Q: What does rev-vdW-DF2 give for Ti(CH3CH(CH3)OH)(CH3CH(CH3)O)(NH2) adsorbed on N/Ti-terminated TiN(100)?
A: The d_min(Ti–N), adsorbate Ti to surface N is 1.92 Å, the nearest-neighbour distance from adsorbate Ti to surface Ti is 2.82 Å, the d_min(O–Ti), adsorbate O to surface Ti is 2.17 Å, the d_min(N–Ti), adsorbate N to surface Ti is 2.22 Å, the C–C bond distance in the adsorbate is 1.52 Å and the largest Ti-O bond length inside the adsorbate is 2.20 Å.

Q: What does r²SCAN+rVV10 give for Ti(NMe2)4 adsorbed on bare AlN(10-10) (not dissociated, surface concentration 0.59E14 cm-2) (remark: partly dissociated, with a bond stretched by over 18%)?
A: The d_min(Ti_ads-N_surf) is 2.03 Å, the d_min(N_ads-Al_surf) is 1.91 Å, the largest change in d(Ti–N) from the free to the adsorbed molecule is 0.395 Å, the largest change in d(C–N) from the free to the adsorbed molecule is 0.037 Å and the largest change in d(C–H) from the free to the adsorbed molecule is -0.011 Å.

Q: What does rev-vdW-DF2 give for Ti(NMe2)4 adsorbed on bare cubic TaN(100), distorted (not dissociated, surface concentration 0.65E14 cm-2) (remark: partly dissociated, with a bond stretched by over 18%; the thin slab distorts; the surface is metastable, as it has a lower form)?
A: The d_min(Ti_ads-N_surf) is 2.01 Å.